Calculated properties

compound & space group & system & theory & remark & result \\
\hline
Os & P6$_{3}$/mmc & freestanding 0.22-nm-thick (0001)-oriented thin film, 1 monolayer, 300 K, transport along [11$\bar{2}$0] & PBEsol on rescaled r2SCAN geometries & not checked against measurements; the relaxation wasn't fully converged; functionals differ widely on its moments & ballistic conductance per unit width at E − E$_{F}$ = -0.2 eV 10.8 G₀/nm; ballistic conductance per unit width at E − E$_{F}$ = -0.1 eV 10.9 G₀/nm; ballistic conductance per unit width at E − E$_{F}$ = +0.1 eV 11.3 G₀/nm; ballistic conductance per unit width at E − E$_{F}$ = +0.2 eV 11.3 G₀/nm \\
bare NiSi(010), in the setting Pnma, whose b is the shortest axis & - & Cl atom (in Cl3OW; bonded to W) of reacted WOCl4 (split into Cl3OW (on Ni and Si) and Cl (on Si)), coverage 0.89 per nm² & PBEsol ΔSCF on r2SCAN+rVV10 geometries & its lab check passed, but had no case like this; the thin slab distorts; the surface is metastable, as it has a lower form; other products may be lower & binding energy of the Cl 2p3/2 photoemission line (zero at the Fermi level, calibrated using one measured line) 198.53 eV \\
(Sc, F) co-substituted perovskite SrHfO$_{3}$ (1 Sc on Hf sites and 1 F on O sites per 8 formula units) & - & minimum-energy configuration among those sampled, fully optimized, P1 symmetry, a ≤ b ≤ c in pseudocubic notation & DFT (LDA) & the same calculation in PBEsol on the r2SCAN+rVV10 structure missed its lab check & a-axis high-frequency permittivity ε$_{∞}$ 4.30; relative permittivity at optical frequencies for E ∥ b 4.41; optical dielectric constant along the c axis 4.42 \\
HfCp(NMe2)3 adsorbed on bare β-Ga2O3(010) & - & coverage 0.73 per nm², intact & r2SCAN+rVV10 & not checked against measurements; partly dissociated, with a bond stretched by over 18%; the surface is metastable, as it has a lower form; a bond of the surface opens & adsorption energy, defined as E(adsorbate/surface) − E(surface) − E(free adsorbate) -4.16 eV \\
aqueous-phase reaction between H$_{2}$O and GeF(OH)$_{2}$(SiH$_{3}$) forming GeF(OH)$_{3}$ and SiH$_{4}$ & - & solutes in molecular (undissociated) form, 1 M in pure water, implicit solvation only & ωB97M-V/C-PCM//B3LYP-D4 & checked against only a few measurements & ΔG of reaction (25 °C) -24.5 kJ mol⁻¹ \\
t-HfO$_{2}$ (100) slab in vacuum (P42/nmc, 8 cation layers) & - & orientation given for a 3.6 × 3.6 × 5.2 Å bulk cell, uncapped film at its equilibrium in-plane lattice constants, areas referred to the as-cut film & HSE06 on r2SCAN+rVV10 geometries & not checked against measurements; the film left that phase as it relaxed, and what it became depends on the search; the k-mesh can miss a band edge & ionisation energy I (mean of top and bottom faces) 7.57 eV; mean electron affinity of the two faces 1.77 eV; computed electronic band gap (counting any surface states) 5.8 eV \\
Si(100)-(2×1) with the dangling bond of each dimer atom saturated by H & - & band of the Si-H stretch of SiH bonded to three Si (3 modes per cell) at the reacting site before the step Si-H* + Si(nPr)Cl3 → Si-Si(nPr)Cl2* + HCl, cell area 1.2 nm² & DFT-PBEsol & not checked against measurements & infrared band strength per cell for out-of-plane polarisation 40 km/mol \\
intermediate of the gas-phase ligand exchange Ru(MeCp)2 + AlH3 → RuH(MeCp) + AlH2(MeCp) & - & singlet, with both the reactant and the product bonds & r2SCAN-D4//ωB97X-D3(BJ) & not checked against measurements & enthalpy relative to the separated reactants at 298 K -40.5 kJ mol⁻¹ \\
vanadium in place of an titanium atom in amorphous Ti$_{42}$C$_{17}$N$_{41}$ & - & mean across local environments, one per site & DFT-r2SCAN & not checked against measurements; a learned potential made the glass & energy of substitution with V and Ti chemical potentials taken from the bulk elements 1.11 eV \\
gas-phase reaction Ir(MeCp)(cod) + H2 → IrH(cod) + MeCpH & - & cod: 1,5-cyclooctadiene & CCSD(T)//PBE0-D3(BJ) & not checked against measurements & heat of reaction at 298 K (ΔH, negative if exothermic) 243.9 kJ mol⁻¹ \\
subsurface O_i in RuAl(100) (Al termination) & - & 1.4 oxygen atoms per nm², in the most stable of the sites lying 2.15 to 4.3 Å under the surface & rev-vdW-DF2 & this method missed its lab check on pure metals & energy change on absorbing O from H$_{2}$O(g) and releasing H$_{2}$(g) (negative if energetically favourable) 1.49 eV; relative energy (on-surface oxygen taken as zero) 2.73 eV \\
Mo & Im-3m & Mn on Mo's site at the top of the slip by 1/2[1-11] on (110) & RPBE on r2SCAN geometries & not checked against measurements & ΔE$_{seg}$ (site adjacent to the fault plane, nearest position, negative = segregation favored) -0.334 eV \\
hydrogen-free silicon oxycarbide glass with 9 atomic percent carbon (simulated as Si$_{42}$C$_{10}$O$_{64}$) & - & reaction Si-O + HCl → Si-Cl + H-O of one molecule with one Si-O bond, at one 1.67 Å bond picked as typical, with the attacked Si bonded to 3 O and 1 C, and the leaving O to 2 Si at an angle of 131° to the bond, before the molecule comes & r2SCAN+rVV10 & the glass is a bond-switching model & net Bader charge of the silicon atom under attack 3.09 e; Bader charge on the leaving O atom -1.62 e \\
Cl-covered Pt(110) at a coverage of 1.1 Cl atoms/nm², starting from the clean surface & - & removal of one surface atom as Pt(g), 0.87 nm² surface cell & rev-vdW-DF2//r2SCAN+rVV10 & not checked against measurements; an upper bound; its electronic state is in doubt; r2SCAN+rVV10's magnetism here may be an artefact & ΔE$_{rem}$ (minimum over sites found, any ligands supplied by the surface) 5.81 eV \\
the gas-phase ion-pair formation e⁻ + AlH2(NMe3) → AlH2⁻ + NMe3⁺ + e⁻ & - & - & PBE0-D3(BJ)//ωB97X-D3(BJ) & not checked against measurements & reaction threshold energy from thermochemistry at 0 K 7.76 eV \\
the reaction CH3CH2OH* → CH3CH2O* + H* on Ru(0001) precovered with 1.9 (Cp) per nm² & - & 1.59 nm² cell & RPBE//rev-vdW-DF2 & the clean surface's cell may differ in width & ΔE$_{a}$,app (covered − clean), with gas-phase reference states 0.07 eV \\
fluorinated wurtzite ZnO(10-10), with 11.9 F per nm² & - & reaction Zn* + 2 F* + 2 H(Me2amd)(g) → Zn vacancy + Zn(Me2amd)2(g) + 2 HF(g) (Me2amd = N,N'-dimethylacetamidinate) at a top Zn atom (originally bonded to 4 F and 1 O), 1.34 nm² cell & HSE06-D3(BJ)//r2SCAN+rVV10 & r2SCAN+rVV10 missed its lab check on which materials etch; the surface is metastable, as it has a lower form & overall reaction energy, normalised to the number of atoms removed 2.45 eV \\
LaPdTl & P$\bar{6}$2m & r2SCAN-relaxed structure & r2SCAN + Boltzmann transport with a constant relaxation time & this method missed its lab check on Hall coefficients for a constant mean free path; so anisotropic that a polycrystal's value can lie far from the mean & ordinary Hall effect (OHE) coefficient in a weak a-axis magnetic field at 295 K (negative for electrons) 3.07 ×10⁻¹⁰ m³/C; weak-field ordinary Hall constant at 295 K for a c-axis field (positive if hole-like) 13.8 ×10⁻¹⁰ m³/C; orientationally averaged weak-field ordinary Hall coefficient at 295 K 6.65 ×10⁻¹⁰ m³/C \\
Ni–Cd pair (neutral atoms, isolated) & - & ΔE = E$_{pair}$ − ΣE_atom, lowest electronic state identified & scalar-relativistic LDA & not checked against measurements & E$_{int}$ at R = 1.3 Å 36.20 eV; E$_{int}$ at R = 1.4 Å 22.27 eV; E$_{int}$ at R = 1.5 Å 13.40 eV; E$_{int}$ at R = 1.6 Å 7.755 eV; E$_{int}$ at R = 1.8 Å 1.939 eV; E$_{int}$ at R = 2 Å 0.121 eV \\
zinc-blende ZnS(110), with one H2S for each top Zn, a third of them split into SH and H & - & surface S atom (bonded to H and Zn, and to Hf of the adsorbate; 0.3 Å below the adsorbate-free surface's top heavy atom; one of 2 alike) beside the adsorbed product of the step S-H* + HfCl4 → S-HfCl3* + HCl, surface coverage 0.82 nm⁻² & r2SCAN+rVV10 & the surface is metastable, as it has a lower form; the product may have lower forms & S–H bond length 1.34 Å; S–Zn bond length 2.29 Å; S–Hf(ads) bond length 2.65 Å \\
gas-phase reaction [InMe2Cl]2 → 2 InMe2Cl & - & - & r2SCAN-D4//PBE0-D3(BJ) & - & dissociation enthalpy (T = 298 K) 136.4 kJ mol⁻¹ \\
monoclinic ZrO$_{2}$(001)/amorphous SiO$_{2}$ stack & - & mean line of the regular O atoms inside the monoclinic ZrO2 in a stack & PBEsol on HSE06 geometries & one small model of the interface & atom-to-atom standard deviation σ of the O 1s chemical shift (initial state) 0.19 eV \\
wurtzite GaN & - & point defect $\mathrm{Au_{i}}$, each chemical potential set to the energy per atom of the pure element & rev-vdW-DF2 with HSE06 band edges & a lower state may be missing; not checked against measurements & formation energy ΔE$_{f}$ with the Fermi level at the center of the bandgap 6.96 eV; favored charge state for the Fermi level at the gap center 1 e \\
amorphous gallium zinc oxide (Ga:Zn = 1:5 in atomic ratio) with interstitial oxygen & - & site hosting a peroxo group at defect charge 0, each O bound to two Zn (1.90, 1.97 Å for one and 2.07, 2.08 Å for the other), Fermi level at the bottom of the conduction band, with respect to 1/2 O$_{2}$ & HSE06 (relaxed in HSE06) & a learned potential made the glass; not checked against measurements, and a related check on crystals missed; one site in one model & energy required to form the defect in charge state 0 0.82 eV; energy required to form the defect in charge state -2 -1.43 eV \\